Computed values

- monoclinic InAlSe₂ [Cm], aluminum-site zinc (Zn_{Al}) (site 3 of 3), with 16.7% zinc: r2SCAN+D4 net spin moment of the cell 1 μB, largest spin moment on one atom 0.110 μB
- monoclinic FeTaO₄ [P2₁/c], neutral oxygen self-interstitial (Oᵢ), 36-atom simulation cell: WC net spin moment of the cell 0.000 μB, largest spin moment on one atom 3.859 μB
- trigonal Ga₂AlP₂As [P3m1], phosphorus-site silicon (Si_{P}) (next to 3 Al and 1 Ga), substitution level 1/8: DFT-PBE (remark: doubtful) net spin moment of the cell 0.201 μB, largest spin moment on one atom 0.022 μB
- hexagonal Na₆MgO₄ [P6₃mc], neutral magnesium vacancy (V_{Mg}), 44-atom simulation cell: DFT (r2SCAN) net spin moment of the cell 2 μB, largest spin moment on one atom 0.632 μB
- monoclinic KFeSe₂ [C2/c], neutral iron vacancy (V_{Fe}), 32-atom simulation cell: DFT-PBE net spin moment of the cell 2 μB, largest spin moment on one atom 3.011 μB
- tetragonal CdS [I-4m2], cadmium-site manganese (Mn_{Cd}), biaxial ε_∥ = +2% on (001), 25% Mn: PBEsol+U net spin moment of the cell 5 μB, largest spin moment on one atom 4.519 μB
- monoclinic GeSi₂N₄ [Pm], nitrogen-site carbon (C_{N}) (site 4 of 8), substitution level 1/16: DFT-PBEsol net spin moment of the cell 1 μB, largest spin moment on one atom 0.367 μB
- GaF3 [R-3c], Hg substituting for Ga, 1 in 8: DFT (r2SCAN) net spin moment of the cell 1 μB, largest spin moment on one atom 0.318 μB
- orthorhombic TiSiO₄ [Cmmm], titanium-site niobium (Nb_{Ti}), substitution level 1/4: PBE0 (remark: doubtful) net spin moment of the cell 0.000 μB, largest spin moment on one atom 0.000 μB
- antiperovskite Sr₃PbO, neutral lead vacancy (V_{Pb}), 40-atom simulation cell: optB86b-vdW (remark: doubtful: the moment doesn't fit the electron count, so bands are partly filled on this k-mesh) net spin moment of the cell 1.5 μB, largest spin moment on one atom 0.026 μB
- M'-YTaO₄, yttrium-site zirconium (Zr_{Y}), substitution level 1/4: DFT-PBE net spin moment of the cell 0.993 μB, largest spin moment on one atom 0.145 μB
- rhombohedral Al₃GaO₆ [R3], gallium-site titanium (Ti_{Ga}), substitution level 1/4: DFT (r2SCAN) net spin moment of the cell 1 μB, largest spin moment on one atom 0.905 μB